Computed values

Within rSCAN, WMo2TaTe8 [Pm, monoclinic] is found to have an average DOS within approximately ±0.4 eV of the Fermi level of 0.298 states/eV per atom.

Ta3Ni2Si [Fd-3m, cubic] (under 2.5 GPa pressure) was studied in DFT-PBEsol (remark: doubtful: the average over energy may be far from the value at the Fermi level itself, and can even change the other way), where its average DOS within approximately ±0.4 eV of the Fermi level equals 0.833 states/eV per atom.

Within DFT (LDA), SbVSe4 [P-6m2, hexagonal] (alternating spin-up and spin-down (10-10) planes) is found to have an average DOS within approximately ±0.4 eV of the Fermi level of 0.689 states/eV per atom, a largest local magnetic moment (spin contribution) of 0.000 μ_B and an energy relative to the solution obtained from ferromagnetic initial spins of 32.96 meV per V atom.

Within DFT-PBEsol, Hf3Nb5N8 [Fmm2, orthorhombic] (-3% isotropic strain within the (001) plane) (remark: doubtful: the average over energy may be far from the value at the Fermi level itself, and can even change the other way) is found to have an average DOS within approximately ±0.4 eV of the Fermi level of 0.325 states/eV per atom.

HfTi2VO8 [P2, monoclinic] (+2% axial strain along [010] at fixed cross-section) was studied in DFT (LDA) (remark: doubtful), where its average DOS within approximately ±0.4 eV of the Fermi level equals 0.279 states/eV per atom and its spin polarization around the Fermi energy equals 80.82 %.

BiPd [Cmc21, orthorhombic] (uniaxial strain ε = +1% along [100]) was studied in LAK, where its average DOS within approximately ±0.4 eV of the Fermi level equals 0.443 states/eV per atom.

AlB5N4As2 [P3m1, trigonal] was studied in GFN1-xTB (tight binding), where its average DOS within approximately ±0.4 eV of the Fermi level equals 0.368 states/eV per atom.

elemental selenium [Pmma, orthorhombic] was studied in MS2, where its average DOS within approximately ±0.4 eV of the Fermi level equals 0.481 states/eV per atom.

Within PBE+D3(BJ), Pt2TeSe3 [P2/m] (+2% biaxial strain in the (001) plane, other dimensions held) (remark: doubtful) is found to have an average DOS within approximately ±0.4 eV of the Fermi level of 0.298 states/eV per atom.

ZrGa12 [Fm-3m, cubic] was studied in DFT-PBEsol, where its average DOS within approximately ±0.4 eV of the Fermi level equals 0.393 states/eV per atom.

CaTi2O4 [Cmcm, orthorhombic] was studied in DFT-r2SCAN, where its average DOS within approximately ±0.4 eV of the Fermi level equals 0.395 states/eV per atom.

Within DFT (LDA), Fe3CoPt3Ni5 [Pmmm] is found to have an average DOS within approximately ±0.4 eV of the Fermi level of 0.959 states/eV per atom, a spin polarization around the Fermi energy of -48.23 % and a largest local magnetic moment (spin contribution) of 2.877 μ_B.